| formula | space group | theory | remark | energy of mixing from SnGe3TeSe3 and SnPb3TeSe3 in the Pm structure [meV/atom] |
|---|---|---|---|---|
| Sn2PbGe5Te2Se6 | #8 | HSE06 | doubtful: it includes the strain energy of another functional's geometry | -6.928 |